[SevenNet-0 (machine-learned potential)] CrRh3 [Pm-3m]: lowest zone-center optical phonon frequency (negative if imaginary) = 116.5 1/cm